Calculated properties

- reaction Ru(cymene)(tmm)* → Ru(tmm)* + cymene* on Ru(0001) precovered with 10.1 H per nm², 1.59 nm² cell, cymene: p-cymene, tmm: trimethylenemethane: harmonic transition-state theory on r2SCAN+rVV10//rev-vdW-DF2 (remark: the same calculation in rev-vdW-DF2 missed its lab check on clean surfaces' barriers; the search may have missed a lower arrangement of the layer; any barrier to entering the layer is left out; DFT didn't follow the whole path; may be too fast, as any rise to the separated fragments isn't counted) log10 of the reactive sticking coefficient at 300 °C, neglecting site blocking by the layer 0.0
- a-In-Zn-O (cation ratio In:Zn = 1:3), O atom (bonded to 3 In; to 4 In without the defect; 2.80 Å from the defect) at an O vacancy holding one H (charge +1; as H on metal; the missing O was bonded to 2 In and 2 Zn; nearest metals Zn at 1.9 Å, Zn at 2.2 Å, In at 2.4 Å, In at 2.4 Å and Zn at 3.1 Å): LAK on r2SCAN geometries (remark: such values missed their lab check; a learned potential made the glass) ¹⁷O quadrupolar coupling constant C_Q 4.09 MHz
- elementary step HCHO* → CH2* + O* at the Hf/N-terminated (100) surface of HfN: RPBE//rev-vdW-DF2 forward barrier Ea,fwd, referenced to the adsorbed reactant 0.88 eV, transition-state energy relative to the gas-phase reactant -1.00 eV
- elementary reaction cyclo[CH2CH2CH2CHCH]_ads → cyclo[CH2CH2CHCHCH]_ads + H_ads over Al/Cu-terminated eta2-CuAl(001) (axis setting b < c < a): r2SCAN+rVV10//rev-vdW-DF2 (remark: not checked against measurements) reaction energy with each species adsorbed separately 0.38 eV